First-principles data

When Rb$_{2}$W$_{3}$O$_{9}$(TeO$_{3}$) (No. 159) is calculated with r2SCAN, the non-SOC r2SCAN band gap is 3.22 eV.